At the r²SCAN level, Cl at a vacancy of Cu near Cu on Al's site in Cu2Al3 [P-3m1] (replacing one 1a Al atom) (remark: not checked against measurements) shows a formation energy relative to that of off-center Cl on Al's site, at the 1a Al site of -0.35 eV.